r²SCAN+U gives manganese(III) sulphate (C2/c) a magnetic moment per atom of 0.47 μB per atom.
r²SCAN+rVV10 gives Cl6 Fr1 K5 (C2/m) a computed band gap of 5.45 eV.
r²SCAN predicts that Pt2 Ti3 Zn2 (Cmmm) has an average volume of titanium atoms by Bader partitioning of 10.5 Å3, an average volume of platinum atoms by Bader partitioning of 21.9 Å3 and an average volume of zinc atoms by Bader partitioning of 15.2 Å3.
r²SCAN predicts that MgZr3N4 (I4/mmm) has a light transmittance τv of a 10 nm layer of 68 %, a hyperbolic spectral bandwidth Δ(ħω) of 0.42 eV and an interband ε2 averaged over 800–2500 nm of 2.0.